Simulation summary

We ran PBEsol on the (100) facet of Au<sub>6</sub>AgIn<sub>2</sub> in No. 136 (13.3 Å thin film) and found that its average nearest-neighbor distance is 2.834 Å, its extent of the slab's atomic coordinates along the surface normal is 12.05 Å and its minimum nearest-neighbour distance is 2.765 Å.